Simulation summary

With optPBE-vdW, we obtain for a (10-11)-oriented surface of U2PN2 in P-3m1 (d_slab = 8.7 Å) a net magnetic moment μ of 0.55 μB per atom. Calculations on the neutral I self-interstitial (I_{i}) in Sc7NiI12 in R-3 (cell size N_atoms = 40) with DFT-r2SCAN yield a largest displacement of a host atom of 1.183 Å. With AM05, we obtain for the (010) surface of SrMgAgAl2 in Imm2 (6.8 Å film) a computed band gap E_g of 0.00 eV. With BEEF-vdW, we obtain for Bi on the Pt site (Bi_{Pt}) in PtCu3 in Pm-3m (on 1 of 8 sublattice sites) an electronic density of states near the Fermi level (within about 0.4 eV) of 0.308 states/eV per atom. With HISS+SOC, we obtain for the (110) surface of HfPtNiIn in F-43m (4.5 Å film) (remark: doubtful: it includes the strain energy of another functional's geometry) an E_surf of 1.60 J m-2. With r2SCAN+D3(BJ), we obtain for a two-dimensional (2D) nanosheet of ordered W0.5Mo0.5STe in P2/m (number of layers: 2) an IP of 5.92 eV. Calculations on ScAgSn in P-6m2 with DFT-r2SCAN yield a cell length a of 4.713 Å, a c lattice constant of 3.265 Å, a D_calc of 7.179 g cm⁻³, a mean nearest-neighbour (NN) spacing of 2.872 Å and a minimum interatomic distance of 2.721 Å. With DFT-HSE06, we obtain for a (11-20)-oriented surface of TlCrOsO6 in P312 (d_slab = 7.6 Å) (remark: doubtful: it includes the strain energy of another functional's geometry) an E_surf of -0.23 J m-2. With DFT-HSE06, we obtain for Hg3Zn3Se4Te2 in Cm a computed largest gap near E_F of 0.761 eV and a computed energy of the lowest unoccupied state relative to the highest occupied state of 0.761 eV. Calculations on a (010)-oriented surface of AgInSeTe in Cc (d_slab = 13.3 Å) with TASK yield an IP of 5.50 eV. Calculations on Ge on the As site (Ge_{As}) in ordered InP0.75As0.25 in Pmm2 (on 1 of 4 sublattice sites) with DFT (LDA) yield a computed energy of the lowest unoccupied state relative to the highest occupied state of 0.000 eV. With DFT-HSE06, we obtain for a neutral Ta vacancy in TiTaRu6 in P4/mmm (32-atom cell, from the pure elements) (remark: doubtful: it includes the strain energy of another functional's geometry) a formation energy E_f of 4.35 eV. Calculations on Zr on the Y site (Zr_{Y}) in MgYRh in P31m (on 1 of 9 sublattice sites) with DFT (LDA) (remark: doubtful: it includes the strain energy of another functional's geometry) yield a substitution energy E_sub of 0.56 eV. With PET-OMat-S (machine-learned potential), we obtain for Ta4IrCo in P4/mcc a cell volume per atom of 16.6 Å³ per atom. Calculations on a sheet of NaAlP2Se6 with HISS yield a computed largest gap near E_F of 3.686 eV and a computed energy of the lowest unoccupied state relative to the highest occupied state of 3.686 eV. Calculations on a (10-10)-oriented surface of Sc4Rh2CuZn in R-3m (d_slab = 6.6 Å) with r2SCAN+rVV10 yield a work function of 3.48 eV.